DFT results

Task: estimate the r2SCAN+rVV10 result for the reaction AsH3(g) + CH3* → AsH2* + CH4(g) (exchange with a surface group; the molecule's H atom bonds to the surface group's C atom, and the rest of the molecule stays on the surface) at a surface In atom on otherwise unpassivated InAs(110) surface (H on an adjacent As, 1.57 nm² surface cell).
Answer: H-C distance at the transition state (a bond that the reaction forms) 1.51 Å, As-H distance at the transition state (a bond that the reaction breaks) 1.78 Å, In-C distance at the transition state (a bond that the reaction breaks) 2.36 Å and lower bound on the transition state's imaginary frequency 1127 cm-1

Q: What does r2SCAN+rVV10 give for the reaction N-H* + AlMe3 → N-AlMe2* + CH4 (first ligand exchange) on aminated monoclinic HfO2(001), with 3.8 bridging NH2 and 3.8 bridging OH per nm² (in-plane supercell area of 1.06 nm²)?
A: The H-C distance at the transition state (a bond that the reaction forms) is 1.26 Å, the Al-N distance at the transition state (a bond that the reaction forms) is 2.99 Å, the N-H distance at the transition state (a bond that the reaction breaks) is 1.53 Å, the Al-C distance at the transition state (a bond that the reaction breaks) is 2.23 Å and the lower bound on the transition state's imaginary frequency is 690 cm-1.

Q: What does r2SCAN+rVV10 give for the reaction NH3(g) + C2H5* → NH2* + C2H6(g) (exchange with a surface group; the molecule's H atom bonds to the surface group's C atom, and the rest of the molecule stays on the surface) at a surface Al atom on otherwise uncovered AlN(10-10) (H on an adjacent N atom, 1.23 nm² surface cell)?
A: The H-C distance at the transition state (a bond that the reaction forms) is 1.26 Å, the N-H distance at the transition state (a bond that the reaction breaks) is 1.63 Å, the Al-C distance at the transition state (a bond that the reaction breaks) is 2.33 Å and the lower bound on the transition state's imaginary frequency is 811 cm-1.

Task: estimate the r2SCAN+rVV10 result for the reaction Ta-O-H* + AlMe3 → Ta-O-AlMe2* + CH4 (next cycle's ligand exchange; following O-H* + TaCl5 → O-TaCl4* + HCl and then O-TaCl4* + H2O → O-TaCl3(OH)* + HCl and then O-TaCl3(OH)* + H2O → O-TaCl2(OH)2* + HCl and then O-TaCl2(OH)2* + H2O → O-TaCl(OH)3* + HCl and then O-TaCl(OH)3* + H2O → O-Ta(OH)4* + HCl; the grafted Ta is bonded to one O and one OH of the surface) on α-cristobalite SiO$_2$(101) with a single-silanol density of 4.9 nm⁻² (in-plane supercell area of 1.63 nm²).
Answer: H-C distance at the transition state (a bond that the reaction forms) 1.56 Å, Al-O distance at the transition state (a bond that the reaction forms) 1.88 Å, O-H distance at the transition state (a bond that the reaction breaks) 1.13 Å, Al-C distance at the transition state (a bond that the reaction breaks) 2.10 Å and lower bound on the transition state's imaginary frequency 943 cm-1

Task: estimate the r2SCAN+rVV10 result for the reaction Si-H* + MnCp2 → Si-Mn(C5H5)* + CpH (ligand exchange on a hydrogen-ended surface) on H-passivated Si(100)-(2×1), each dimer atom bonded to one H (A = 1.18 nm² per surface cell) (remark: its electronic state is in doubt; the saddle covers only a later part of the step).
Answer: H-C distance at the transition state (a bond that the reaction forms) 1.34 Å, Mn-Si distance at the transition state (a bond that the reaction forms) 2.38 Å, Si-H distance at the transition state (a bond that the reaction breaks) 2.78 Å, Mn-C distance at the transition state (a bond that the reaction breaks, shortest of 5) 2.05 Å, Mn-C distance at the transition state (a bond that the reaction breaks, longest of 5) 2.43 Å and lower bound on the transition state's imaginary frequency 349 cm-1